Computed values

When CsMnThS$_{3}$ [#63] is calculated with r²SCAN+rVV10, the Cs 5p orbital occupancy per atom is 6.0, the centroid of the occupied Cs 5p PDOS (E$_{F}$ = 0) is -10.00 eV, the Mn 3d orbital occupancy per atom is 5.5, the centroid of the occupied Mn 3d PDOS (E$_{F}$ = 0) is -3.39 eV, the Th 6d orbital occupancy per atom is 2.5 and the Th 5f orbital occupancy per atom is 0.6.
When silver [#225] is calculated with r2SCAN, the R(450 nm) is 95 %, the R(550 nm) is 97 %, the R(633 nm) is 97 % and the R(650 nm) is 97 %.
We ran r²SCAN+rVV10 on magnesium indium telluride [#111] and found that its formation energy from the elements is -0.60 eV/atom.
When Y$_{3}$Pt$_{12}$Zn [#123] is calculated with r2SCAN, the absorptive part of the interband relative permittivity at 3 eV is 16 and the absorptive part of the interband relative permittivity at 5 eV is 10.